DFT results

Cd3 Mg3 Se4 Te2 in No. 156, neutral cadmium antisite on the tellurium site (next to 4 Cd), 48 atoms per supercell by B3LYP => theoretical largest E$_g$ near the Fermi energy 1.178 eV, theoretical energy gap between occupied and unoccupied states 0.271 eV